First-principles data

| compound | system | theory | remark | result |
|---|---|---|---|---|
| amorphous oxide with a metal composition of In:Ga:Zn = 2:3:1 | In atom (bonded to 6 O; 3.97 Å from the defect) at an O vacancy with one H 4.2 Å away (charge -1; as H on metal; the missing O was bonded to 2 In and 2 Ga; the metals nearest to the vacant site are In at 1.6 Å, Zn at 1.8 Å, Ga at 1.9 Å, Ga at 3.1 Å and Ga at 3.6 Å) | HSE06 on r2SCAN geometries | such values missed their lab check, which had only other elements; a learned potential made the glass; it may ionize in a larger cell; metals trap two of the electrons, and in HSE06 such forms are almost never as stable as charge +1 | quadrupole coupling C_Q of ¹¹⁵In -229 MHz |
| one Pb atom on free-standing monolayer 1H-MoS2 with a 21.8° tilt boundary of pentagons and heptagons, with Mo-Mo bonds | where it lands | r2SCAN+rVV10 | - | Bader charge of Pb 0.89 e; Hirshfeld moment of Pb 0.01 μB; net spin moment 0.0 μB; shortest Pb-S distance 2.84 Å; shortest Pb-Mo distance 3.07 Å |
| amorphous In-Ga oxide (In:Ga = 1:5) | In atom (neighbours O at 2.10, 2.15, 2.18, 2.18, 2.21 and 2.42 Å; nearest metal Ga at 2.98 Å; 3.75 Å from the defect) at an O vacancy holding one H (charge 0; as H on metal; the missing O was bonded to 3 Ga; nearest metals Ga at 2.1 Å, Ga at 2.3 Å, Ga at 2.5 Å, Ga at 3.2 Å and In at 3.4 Å) | LAK on r2SCAN geometries | a learned potential made the glass; this form is never the stable one in HSE06 | net s spin on the atom (in its PAW sphere) 0.002 electrons; net p spin on the atom (in its PAW sphere) 0.000 electrons; net d spin on the atom (in its PAW sphere) 0.000 electrons |
| amorphous In-Zn oxide (In:Zn = 5:1) | Zn atom (bonded to 5 O; 3.71 Å from the defect) at an O vacancy holding two H (charge 0; as two H on metals; the missing O was bonded to 3 In; nearest metals In at 2.0 Å, In at 2.1 Å, In at 2.2 Å, In at 3.3 Å and Zn at 3.3 Å) | LAK on r2SCAN geometries | such values missed their lab check; a learned potential made the glass | quadrupole coupling C_Q of ⁶⁷Zn -22.8 MHz |